We ran B1WC on Ga2SeSTe in Cc and found that its computed min. direct gap is 2.844 eV and its optical transition energy (median) is 5.966 eV.

We ran MACE-MPA-0 (machine-learned potential) on La2Mn2O5 in Pbam (remark: doubtful: it relaxed to a cell whose proportions differ from the given one's by over 8%) and found that its B_0 is 71 GPa.

We ran r2SCAN on Pb2LaTaO6 in R-3 and found that its c33 is 146.5 GPa, its c44 is 50.22 GPa, its VRH Poisson's ratio is 0.327, its isotropic aggregate V_P is 4.217 km s⁻¹, its transverse acoustic velocity v_T in polycrystalline form is 2.136 km s⁻¹ and its Debye characteristic temperature from elastic data is 285.5 K.

When Cs2Rb2KCuP2 in R-3m is calculated with HSE06, the computed min. direct gap is 1.630 eV and the harmonic mean of the directional hole effective masses is 1.506 m_e.

When NbMoB2 in Amm2 is calculated with r2SCAN, the E_form is -0.69 eV per atom.

When FeB-type ZrGe (under 2 GPa) is calculated with OFR2, the atomic volume is 18.2 Å^3/atom.

We ran BEEF-vdW on ordered Cd0.375Hg0.625Te in R3m and found that its computed E_gap is 0.00 eV.

We ran SG4 on SrBi2S4 in Cmcm and found that its electron effective mass m* is 0.22 m_e.

When CoNi5Cu10 in Cmmm is calculated with r2SCAN, the net spin moment is 0.18 μB/atom.

We ran r2SCAN on Pb2FeTaO6 in Pmm2 (remark: not the ground state) and found that its atomic volume is 13.2 Å^3/atom.

We ran r²SCAN+D3(BJ) on C10H18Br2N4S2Sn in P-1 ([010] axis strained uniaxially by -1.2%) and found that its distance from Br to its farthest first-shell neighbor is 2.360 Å and its average transverse strain is 0.183 %.

When Rh2FeSe6 in C2/m is calculated with optPBE-vdW (remark: doubtful: the average over energy may be far from the value at the Fermi level itself, and can even change the other way), the electronic density of states near the Fermi level (within about 0.2 eV) is 0.331 states/eV per atom.

We ran vdW-DF-C09 on TiMo5Ir2 in P-4m2 ([100] axis strained uniaxially by +3%) and found that its computed E_gap is 0.00 eV.

When LiBi2NbO6 in R3 is calculated with r2SCAN (remark: doubtful), the harmonic mean of the directional hole effective masses is 2.271 m_e.

We ran PET-OMAD-S (machine-learned potential) on V3Te in I-42m and found that its c44 is 47.76 GPa, its VRH Poisson's ratio is 0.355, its isotropic aggregate V_P is 5.520 km s⁻¹, its transverse acoustic velocity v_T in polycrystalline form is 2.620 km s⁻¹ and its Debye characteristic temperature from elastic data is 353.5 K.

When AuGaTe2 in I4/mcm is calculated with PBEsol, the computed E_gap is 0.00 eV.

We ran PBEsol on CaGa4O7 in C2/c (+1.5% strain along [010], no Poisson relaxation) (remark: doubtful) and found that its harmonic mean of the directional hole effective masses is 1.689 m_e.

When AgCu4CoSn2 in Pmm2 is calculated with PET-OMat-S (machine-learned potential) (remark: without LO-TO splitting), the highest optical phonon frequency at Γ is 218 cm-1.

When PdFe2Te4 in C2/m (spins parallel) is calculated with LDA (VWN), the net spin moment is 0.26 μB/atom.

We ran HSE06+D3(BJ) on SnWS3Se in R3m and found that its computed E_gap is 0.40 eV.

We ran r2SCAN on WPd2Pt in I4/mmm (biaxially strained by +4.5% in the (001) plane, cell otherwise fixed) and found that its electronic density of states near the Fermi level (within about 0.2 eV) is 0.666 states/eV per atom, its mean magnitude of the group velocity on the Fermi surface is 4.208 10⁵ m/s, its strain energy is 101.8 meV atom⁻¹ and its mean biaxial stress (tension positive) is 21.38 GPa.

We ran PBEsol on Sr2Au3Ag4 in Fmmm and found that its atomic volume is 20.9 Å^3/atom.

We ran rev-vdW-DF2 on NiC2N2SeS in Cm (parallel spins) and found that its atomic volume is 16.4 Å^3/atom.

When MnTe5 in Cmmm is calculated with rMS-RPBEl (remark: not the ground state), the computed E_gap is 0.00 eV.